Computed values

compound	symmetry	system	theory	epitaxial strain on MgO(001) (best simple match) [%]	misfit strain for the best symmetry-preserving match to MgO(001) [%]	minimum matching area on MgO(001) within 2% lattice mismatch [Å²]
Zn$_5$Te$_4$S	I$\bar{4}$m2, No. 119	substrate: MgO(001)	r2SCAN+rVV10	0.4	0.4	18